DFT results

When VNi4Si5 [P3m1] is calculated with r²SCAN, the volume is 13.0 Å³ per atom.